formula	space group	case	method	net spin magnetic moment per cell [μB]	max. atomic spin moment m_s [μB]
ordered Ba0.5Sr0.5SO4	P-3m1	La incorporated on the Sr sublattice (La(Sr)), x_La = 16.7%	r²SCAN	1	0.194